Relaxed structures from a DFT study of Mg on Si's site at the C core of the Lomer edge dislocation in SiC (F-43m)

They can include metastable forms and reference structures, such as a clean host or a free molecule. Learned potentials proposed many of the starting structures, and made any amorphous part.

The defect in the dipole's cell (C280MgSi279, charge -1, net moment 1 μB), relaxed in r2SCAN:
560
Lattice="15.3561 -15.482 -1.5404 15.3562 15.482 1.5401 0 0 12.3218" pbc="T T T"
Si 15.329 -13.818 0
C 16.986 -12.723 0
C 13.962 -12.644 0
Si 15.75 -9.394 0
Si 18.829 -9.442 0
Si 12.745 -9.317 0
Si 9.732 -9.212 0
C 20.434 -8.354 0
C 14.285 -8.256 0
C 17.319 -8.302 0
C 8.188 -8.193 0
C 11.274 -8.204 0
Si 6.649 -5.163 0
Si 9.726 -5.164 0
Si 12.735 -5.073 0
Si 15.732 -4.989 0
Si 18.82 -4.95 0
Si 21.965 -4.883 -0.001
Si 25.12 -4.883 0
C 8.187 -4.176 0
C 5.177 -4.059 0
C 11.196 -4.058 0
C 14.164 -3.906 0
C 17.215 -3.861 0
C 20.337 -3.796 -0.001
C 26.748 -3.799 0
C 23.54 -3.701 -0.001
Si 7.036 -1.04 0
Si 9.336 -1.04 0
Si 4.173 -0.679 0
Si 12.196 -0.678 0
Si 1.117 -0.583 0
Si 15.247 -0.584 0
Si 18.347 -0.517 0.001
Si 28.71 -0.507 0.005
Si 21.518 -0.371 0.001
Si 25.493 -0.399 -0.017
C 15.062 -14.906 1.54
Si 14.076 -11.553 1.539
Si 17.126 -11.63 1.54
C 18.765 -10.56 1.541
C 15.674 -10.483 1.542
Si 8.188 -7.186 1.54
Si 11.273 -7.189 1.541
Si 14.29 -7.194 1.542
Si 17.326 -7.192 1.541
Si 20.435 -7.205 1.541
Si 23.544 -7.21 1.541
C 6.64 -6.175 1.541
C 9.735 -6.175 1.541
C 12.779 -6.116 1.541
C 15.79 -6.079 1.541
C 18.868 -6.076 1.541
C 21.988 -6.039 1.541
Si 8.186 -3.175 1.54
Si 5.248 -3.017 1.54
Si 11.123 -3.017 1.54
Si 14.039 -2.822 1.54
Si 17.094 -2.76 1.54
Si 20.251 -2.672 1.54
Si 26.824 -2.672 1.541
Si 23.536 -2.545 1.54
C 6.77 -2.049 1.54
C 9.602 -2.048 1.54
C 3.927 -1.759 1.54
C 12.443 -1.758 1.54
C 15.462 -1.671 1.54
C 18.553 -1.614 1.54
C 28.517 -1.613 1.54
C 21.756 -1.487 1.541
C 25.296 -1.503 1.541
Si 6.235 1.434 1.54
Si 10.14 1.435 1.54
Si 3.053 1.597 1.54
Si 13.327 1.597 1.54
Si 16.419 1.662 1.54
Si 19.446 1.756 1.54
Si 27.657 1.812 1.541
Mg 24.956 1.948 1.54
Si 22.31 2.115 1.541
C 8.19 2.407 1.54
C 4.786 2.655 1.54
C 11.595 2.654 1.54
C 14.762 2.756 1.54
C 17.815 2.828 1.54
C 20.707 3.035 1.54
C 26.538 3.173 1.54
C 23.527 3.362 1.54
Si 6.623 5.944 1.54
Si 9.754 5.943 1.541
Si 12.905 6.037 1.541
Si 15.987 6.083 1.541
Si 18.998 6.161 1.54
Si 22.008 6.265 1.54
C 8.189 7.108 1.541
C 11.3 7.125 1.541
C 14.419 7.174 1.541
C 17.456 7.216 1.54
C 20.463 7.274 1.54
Si 18.996 10.409 1.54
Si 12.911 10.53 1.541
Si 15.998 10.493 1.541
C 14.514 11.621 1.541
C 17.565 11.575 1.54
C 12.7 -10.344 1.561
Si 15.304 -13.819 3.078
C 13.911 -12.65 3.078
C 16.966 -12.724 3.08
Si 15.749 -9.393 3.081
Si 18.828 -9.442 3.081
Si 12.746 -9.307 3.086
Si 9.73 -9.205 3.078
C 20.433 -8.354 3.081
C 14.286 -8.252 3.088
C 17.317 -8.302 3.082
C 8.187 -8.189 3.084
C 11.273 -8.199 3.086
Si 6.648 -5.162 3.08
Si 9.725 -5.162 3.08
Si 12.734 -5.072 3.081
Si 15.732 -4.988 3.082
Si 18.82 -4.95 3.081
Si 21.965 -4.883 3.082
Si 25.12 -4.883 3.081
C 8.186 -4.175 3.081
C 5.177 -4.058 3.081
C 11.196 -4.057 3.081
C 14.164 -3.905 3.081
C 17.215 -3.86 3.081
C 20.337 -3.795 3.082
C 26.748 -3.8 3.081
C 23.54 -3.701 3.082
Si 7.036 -1.04 3.08
Si 9.335 -1.039 3.08
Si 4.173 -0.678 3.081
Si 12.196 -0.678 3.08
Si 1.117 -0.583 3.081
Si 15.247 -0.583 3.08
Si 18.347 -0.516 3.08
Si 28.71 -0.507 3.077
Si 21.518 -0.37 3.081
Si 25.491 -0.398 3.099
C 5.896 0.376 3.08
C 10.476 0.377 3.08
C 2.797 0.514 3.081
C 13.574 0.515 3.08
C 16.659 0.575 3.081
C 19.748 0.668 3.08
C 27.303 0.68 3.075
C 22.715 1.027 3.108
Si 8.188 3.576 3.081
Si 4.908 3.761 3.081
Si 11.469 3.76 3.081
Si 14.61 3.849 3.08
Si 17.663 3.916 3.079
Si 20.622 4.101 3.074
Si 26.497 4.117 3.06
Si 23.558 4.277 3.051
C 6.598 4.782 3.081
C 9.78 4.781 3.081
C 12.972 4.919 3.081
C 16.068 4.991 3.081
C 19.057 5.106 3.08
C 22.017 5.277 3.092
C 25.081 5.283 3.087
Si 11.297 8.275 3.081
Si 14.407 8.286 3.081
Si 17.445 8.285 3.08
Si 20.46 8.293 3.08
C 9.743 9.441 3.081
C 12.865 9.402 3.081
C 15.943 9.398 3.081
C 18.953 9.364 3.081
Si 14.627 12.726 3.081
Si 17.686 12.66 3.08
C 16.262 13.811 3.081
C 24.24 0.908 3.267
C 15.063 -14.906 4.62
Si 14.067 -11.564 4.618
Si 17.118 -11.632 4.62
C 18.759 -10.561 4.621
C 15.662 -10.488 4.621
C 12.675 -10.371 4.621
Si 8.187 -7.181 4.621
Si 11.272 -7.184 4.622
Si 14.29 -7.19 4.624
Si 17.325 -7.192 4.622
Si 20.435 -7.206 4.621
Si 23.544 -7.211 4.621
C 6.639 -6.172 4.622
C 9.734 -6.171 4.622
C 12.779 -6.113 4.623
C 15.791 -6.077 4.624
C 18.868 -6.076 4.622
C 21.988 -6.04 4.622
Si 8.186 -3.174 4.62
Si 5.249 -3.016 4.621
Si 11.123 -3.016 4.62
Si 14.04 -2.821 4.621
Si 17.097 -2.758 4.621
Si 20.257 -2.671 4.623
Si 26.837 -2.683 4.629
Si 23.546 -2.547 4.625
C 6.77 -2.048 4.621
C 9.602 -2.047 4.621
C 3.928 -1.759 4.621
C 12.444 -1.757 4.621
C 15.464 -1.67 4.621
C 18.558 -1.613 4.621
C 28.524 -1.613 4.619
C 21.768 -1.489 4.623
C 25.327 -1.521 4.64
Si 6.231 1.434 4.621
Si 10.14 1.435 4.621
Si 3.042 1.597 4.62
Si 13.328 1.597 4.621
Si 16.418 1.661 4.62
Si 19.439 1.757 4.619
Si 27.633 1.761 4.613
Si 22.251 2.093 4.62
Si 24.818 2.082 4.615
C 8.188 2.408 4.621
C 4.779 2.655 4.621
C 11.595 2.654 4.621
C 14.762 2.756 4.621
C 17.814 2.829 4.621
C 20.696 3.05 4.621
C 26.376 3.051 4.613
C 23.538 3.325 4.616
Si 6.622 5.944 4.621
Si 9.754 5.943 4.621
Si 12.905 6.037 4.621
Si 15.986 6.083 4.62
Si 18.998 6.162 4.619
Si 22.004 6.277 4.62
C 8.188 7.108 4.621
C 11.3 7.125 4.621
C 14.419 7.174 4.621
C 17.455 7.217 4.621
C 20.459 7.279 4.624
Si 18.995 10.41 4.621
Si 12.91 10.53 4.621
Si 15.998 10.493 4.62
C 14.514 11.621 4.62
C 17.565 11.575 4.621
Si 15.306 -13.82 6.161
C 13.912 -12.652 6.161
C 16.965 -12.725 6.161
Si 15.743 -9.397 6.161
Si 18.825 -9.444 6.161
Si 12.734 -9.32 6.161
Si 9.728 -9.208 6.161
C 20.431 -8.356 6.161
C 14.276 -8.262 6.161
C 17.313 -8.305 6.161
C 8.187 -8.191 6.161
C 11.269 -8.204 6.161
Si 6.648 -5.16 6.161
Si 9.725 -5.159 6.161
Si 12.735 -5.069 6.161
Si 15.734 -4.985 6.161
Si 18.821 -4.949 6.162
Si 21.967 -4.884 6.162
Si 25.123 -4.886 6.163
C 8.186 -4.173 6.161
C 5.176 -4.057 6.161
C 11.197 -4.055 6.161
C 14.165 -3.903 6.161
C 17.217 -3.858 6.161
C 20.34 -3.795 6.162
C 26.754 -3.807 6.166
C 23.543 -3.703 6.164
Si 7.036 -1.04 6.161
Si 9.336 -1.039 6.161
Si 4.173 -0.678 6.161
Si 12.198 -0.678 6.161
Si 1.119 -0.582 6.161
Si 15.252 -0.583 6.161
Si 18.358 -0.516 6.161
Si 28.725 -0.515 6.16
Si 21.555 -0.367 6.159
Si 25.535 -0.37 6.162
C 5.895 0.376 6.161
C 10.477 0.377 6.161
C 2.796 0.514 6.161
C 13.576 0.515 6.161
C 16.665 0.575 6.161
C 19.763 0.671 6.16
C 27.321 0.672 6.161
C 22.736 1.062 6.165
C 24.355 1.062 6.181
Si 8.187 3.576 6.161
Si 4.905 3.76 6.161
Si 11.468 3.76 6.161
Si 14.61 3.849 6.161
Si 17.661 3.917 6.16
Si 20.611 4.101 6.16
Si 26.473 4.1 6.153
Si 23.544 4.288 6.154
C 6.596 4.781 6.161
C 9.779 4.781 6.161
C 12.972 4.919 6.161
C 16.068 4.991 6.161
C 19.054 5.108 6.161
C 22.012 5.272 6.162
C 25.072 5.274 6.161
Si 11.297 8.275 6.161
Si 14.408 8.286 6.161
Si 17.445 8.285 6.161
Si 20.458 8.297 6.162
C 9.743 9.441 6.162
C 12.865 9.402 6.161
C 15.943 9.399 6.161
C 18.952 9.366 6.162
Si 14.631 12.725 6.16
Si 17.687 12.66 6.161
C 16.264 13.811 6.161
C 15.063 -14.906 7.702
Si 14.067 -11.564 7.704
Si 17.118 -11.632 7.702
C 18.759 -10.562 7.701
C 15.662 -10.489 7.702
C 12.675 -10.371 7.701
Si 8.187 -7.181 7.701
Si 11.272 -7.184 7.7
Si 14.29 -7.19 7.698
Si 17.325 -7.192 7.701
Si 20.435 -7.206 7.701
Si 23.544 -7.212 7.701
C 6.639 -6.173 7.7
C 9.734 -6.171 7.7
C 12.779 -6.113 7.699
C 15.791 -6.077 7.699
C 18.868 -6.077 7.701
C 21.988 -6.041 7.701
Si 8.186 -3.174 7.702
Si 5.249 -3.016 7.702
Si 11.124 -3.016 7.702
Si 14.041 -2.821 7.702
Si 17.099 -2.758 7.701
Si 20.259 -2.668 7.701
Si 26.832 -2.674 7.701
Si 23.547 -2.543 7.701
C 6.77 -2.048 7.702
C 9.602 -2.047 7.702
C 3.928 -1.758 7.702
C 12.445 -1.757 7.702
C 15.465 -1.67 7.702
C 18.561 -1.612 7.701
C 28.526 -1.614 7.701
C 21.774 -1.484 7.701
C 25.317 -1.49 7.702
Si 6.23 1.434 7.701
Si 10.141 1.434 7.702
Si 3.042 1.597 7.702
Si 13.329 1.597 7.701
Si 16.421 1.661 7.701
Si 19.443 1.757 7.701
Si 27.641 1.758 7.701
Si 22.259 2.09 7.701
Si 24.833 2.094 7.701
C 8.188 2.408 7.701
C 4.777 2.655 7.701
C 11.596 2.654 7.701
C 14.763 2.756 7.701
C 17.817 2.828 7.701
C 20.702 3.048 7.701
C 26.386 3.054 7.701
C 23.543 3.329 7.701
Si 6.621 5.943 7.701
Si 9.753 5.943 7.701
Si 12.905 6.037 7.701
Si 15.986 6.083 7.701
Si 18.995 6.163 7.701
Si 22.004 6.275 7.701
C 8.187 7.107 7.701
C 11.3 7.125 7.701
C 14.419 7.173 7.701
C 17.455 7.217 7.701
C 20.46 7.277 7.701
Si 18.995 10.411 7.701
Si 12.914 10.525 7.704
Si 15.999 10.492 7.701
C 14.515 11.62 7.701
C 17.565 11.576 7.702
Si 15.304 -13.819 9.244
C 13.91 -12.65 9.244
C 16.966 -12.724 9.242
Si 15.749 -9.393 9.241
Si 18.828 -9.443 9.241
Si 12.746 -9.307 9.236
Si 9.731 -9.205 9.244
C 20.433 -8.355 9.241
C 14.286 -8.252 9.234
C 17.317 -8.302 9.24
C 8.187 -8.188 9.238
C 11.273 -8.199 9.236
Si 6.649 -5.162 9.242
Si 9.726 -5.162 9.242
Si 12.735 -5.072 9.241
Si 15.733 -4.988 9.241
Si 18.821 -4.95 9.24
Si 21.967 -4.884 9.24
Si 25.123 -4.886 9.24
C 8.187 -4.175 9.242
C 5.177 -4.058 9.242
C 11.197 -4.057 9.242
C 14.165 -3.905 9.241
C 17.216 -3.86 9.241
C 20.339 -3.795 9.24
C 26.754 -3.807 9.237
C 23.543 -3.703 9.239
Si 7.036 -1.04 9.242
Si 9.336 -1.039 9.242
Si 4.173 -0.678 9.242
Si 12.198 -0.678 9.242
Si 1.119 -0.582 9.242
Si 15.252 -0.583 9.242
Si 18.358 -0.516 9.242
Si 28.725 -0.515 9.243
Si 21.555 -0.367 9.244
Si 25.535 -0.37 9.241
C 5.895 0.376 9.242
C 10.477 0.377 9.242
C 2.796 0.514 9.242
C 13.576 0.515 9.242
C 16.665 0.575 9.242
C 19.763 0.671 9.242
C 27.32 0.672 9.242
C 22.735 1.062 9.238
C 24.354 1.061 9.223
Si 8.187 3.575 9.242
Si 4.905 3.76 9.242
Si 11.469 3.76 9.242
Si 14.61 3.849 9.242
Si 17.661 3.917 9.242
Si 20.611 4.102 9.243
Si 26.473 4.1 9.25
Si 23.544 4.289 9.248
C 6.596 4.781 9.242
C 9.779 4.781 9.242
C 12.972 4.919 9.242
C 16.068 4.991 9.242
C 19.054 5.108 9.241
C 22.012 5.272 9.24
C 25.072 5.274 9.242
Si 11.298 8.273 9.242
Si 14.409 8.284 9.242
Si 17.445 8.285 9.242
Si 20.458 8.297 9.241
C 9.744 9.438 9.242
C 12.869 9.397 9.242
C 15.943 9.398 9.242
C 18.952 9.366 9.24
Si 14.632 12.723 9.242
Si 17.687 12.661 9.242
C 16.264 13.811 9.242
C 15.062 -14.907 10.783
Si 14.076 -11.553 10.783
Si 17.126 -11.63 10.782
C 18.765 -10.56 10.781
C 15.674 -10.483 10.78
C 12.7 -10.343 10.761
Si 8.188 -7.186 10.782
Si 11.274 -7.189 10.782
Si 14.29 -7.194 10.78
Si 17.326 -7.192 10.781
Si 20.436 -7.206 10.781
Si 23.544 -7.211 10.782
C 6.641 -6.175 10.782
C 9.735 -6.175 10.781
C 12.779 -6.116 10.781
C 15.791 -6.079 10.781
C 18.868 -6.076 10.781
C 21.988 -6.04 10.781
Si 8.187 -3.175 10.782
Si 5.249 -3.017 10.782
Si 11.123 -3.017 10.782
Si 14.04 -2.822 10.782
Si 17.096 -2.759 10.781
Si 20.257 -2.671 10.78
Si 26.837 -2.683 10.775
Si 23.546 -2.547 10.778
C 6.77 -2.049 10.782
C 9.602 -2.048 10.782
C 3.928 -1.759 10.782
C 12.444 -1.758 10.782
C 15.463 -1.671 10.782
C 18.558 -1.613 10.782
C 28.524 -1.613 10.783
C 21.768 -1.489 10.78
C 25.326 -1.52 10.763
Si 6.231 1.434 10.782
Si 10.14 1.435 10.782
Si 3.042 1.597 10.783
Si 13.328 1.597 10.782
Si 16.418 1.661 10.782
Si 19.439 1.757 10.784
Si 27.633 1.761 10.789
Si 22.25 2.094 10.782
Si 24.818 2.084 10.787
C 8.188 2.408 10.782
C 4.779 2.655 10.782
C 11.595 2.654 10.782
C 14.762 2.756 10.782
C 17.814 2.829 10.782
C 20.696 3.05 10.781
C 26.377 3.052 10.79
C 23.538 3.326 10.786
Si 6.622 5.943 10.782
Si 9.754 5.943 10.782
Si 12.905 6.037 10.782
Si 15.987 6.082 10.783
Si 18.998 6.162 10.783
Si 22.004 6.277 10.782
C 8.188 7.107 10.782
C 11.3 7.125 10.782
C 14.42 7.173 10.782
C 17.455 7.216 10.782
C 20.459 7.279 10.778
Si 18.996 10.409 10.782
Si 12.914 10.525 10.78
Si 15.999 10.492 10.782
C 14.516 11.62 10.782
C 17.566 11.575 10.782
C 24.239 0.906 12.133
C 5.896 0.376 12.322
C 10.476 0.377 12.322
C 2.797 0.514 12.322
C 13.574 0.514 12.322
C 16.659 0.575 12.322
C 19.749 0.668 12.323
C 27.302 0.68 12.328
C 22.716 1.027 12.293
Si 8.188 3.576 12.322
Si 4.908 3.761 12.322
Si 11.469 3.76 12.322
Si 14.61 3.849 12.322
Si 17.663 3.916 12.324
Si 20.622 4.102 12.328
Si 26.497 4.118 12.343
C 6.598 4.781 12.322
C 9.78 4.781 12.322
C 12.972 4.919 12.322
C 16.069 4.99 12.322
C 19.057 5.106 12.323
C 22.017 5.278 12.31
C 25.081 5.284 12.315
Si 11.297 8.275 12.322
Si 14.408 8.286 12.322
Si 17.445 8.285 12.322
Si 20.46 8.293 12.322
C 9.743 9.441 12.322
C 12.866 9.402 12.322
C 15.943 9.398 12.322
C 18.953 9.364 12.322
Si 14.631 12.725 12.323
Si 17.688 12.66 12.322
C 16.265 13.81 12.322
Si 23.558 4.278 12.35
